Computed values

crystal, space group, theory, formation energy [eV per atom]
Ga5P2As2Sb, R3m, LDA, -0.3
Al2Rh3Y, "P6/mmm, no. 191", PET-OMat-S (machine-learned potential), -0.9